{"compound": "(0 1 0) ZrGeO4 surface", "space_group": "Cmmm", "system": "10.0 Å slab", "method": "GGA-PBEsol", "electron affinity χ [eV]": 6.34}
{"compound": "(0001) InCu3O2 surface", "space_group": "R-3m", "system": "13.1 Å slab", "method": "WC", "electron affinity χ [eV]": 3.89}